{"compound": "dried non-crystalline SiO₂ with strained, surface-exposed Si and free OH at an areal density of 1.4 nm⁻²", "system": "O atom (bonded to S) of intact adsorbed MeSO3H, surface coverage 0.69 nm⁻²", "method": "PBEsol ΔSCF on r²SCAN+rVV10 geometries", "remark": "its lab check passed, but had no case like this; one small patch, and a learned potential made the glass; the surface is metastable, as it has a lower form; at best metastable, as a reacted form is lower", "oxygen 1s ionisation energy referred to the adsorbate-free surface's vacuum level after calibration against a single measured line [eV]": 539.00, "O 1s core-level shift with respect to the substrate line [eV]": 0.82}
{"compound": "low-density amorphous InGaZnO₄ (5.53 g/cm³)", "system": "O atom (bonded to 2 In, 1 Ga and 1 Zn; 2.62 Å from the defect) at interstitial H (charge -1; as a hydroxyl; nearest metals Zn at 2.4 Å, Ga at 2.4 Å, Ga at 2.5 Å, Ga at 2.6 Å and In at 2.7 Å)", "method": "LAK on r²SCAN geometries", "remark": "such values missed their lab check; a learned potential made the glass; metals trap two of the electrons, and in HSE06 such forms are almost never as stable as charge +1; includes a lasting rearrangement of the glass", "¹⁷O C_Q [MHz]": 1.82}